Simulation summary

According to r2SCAN, Li₂RaPbSe₄ (space group I4̄2m) has a harmonic average of the effective mass of holes over crystal directions of 0.841 m_e.

According to r2SCAN, KGeP (space group P3m1) has a harmonic average of the effective mass of holes over crystal directions of 0.412 m_e.

According to r2SCAN, ordered NaBr₀.₂₅Cl₀.₇₅ (space group Amm2) (remark: doubtful) has a harmonic average of the effective mass of holes over crystal directions of 2.625 m_e.

At the PBEsol level, Pb₄ZnSe₂Te₃ (space group R3m) (remark: doubtful: the gap is so narrow that the bands may be inverted) shows a harmonic average of the effective mass of holes over crystal directions of 0.247 m_e.

At the LAK level, InGaAl2Sb4 (space group P-4m2) shows a harmonic average of the effective mass of holes over crystal directions of 0.119 m_e.

According to r2SCAN, Cd₂SePo (space group I4̄2d) has a harmonic average of the effective mass of holes over crystal directions of 0.084 m_e and a highest zone-center phonon frequency of the computed cell of 174.9 1/cm.

According to PBEsol, ordered Cs₀.₅Rb₀.₅S (space group Imm2) has a harmonic average of the effective mass of holes over crystal directions of 2.182 m_e, a polycrystalline shear modulus in the Voigt-Reuss-Hill approximation of 4.67 GPa, a Young's modulus (Voigt–Reuss–Hill average) of 12.67 GPa, a Poisson's ratio (Voigt–Reuss–Hill average) of 0.356 and a polycrystalline longitudinal sound velocity of 2.628 km s⁻¹.

At the HSE06+D3(BJ) level, Na₂ThBr₃Cl₃ (space group P31m) (remark: doubtful) shows a harmonic average of the effective mass of holes over crystal directions of 2.155 m_e.